Simulation summary

compound, symmetry, system, functional, d(N–O) at the defect [Å], average Al–O bond length over 2 bonds to the defect Al [Å]
ordered Hf0.5Zr0.5O2, No. 7, "N replacing O adjacent to Al replacing Zr, C1-symmetry defect of charge +1 at a 3-fold coordinated oxygen site, polar orthorhombic structure with alternating (001) layers of hafnium and zirconium", HSE06 at r2SCAN's lattice, 1.400, 1.831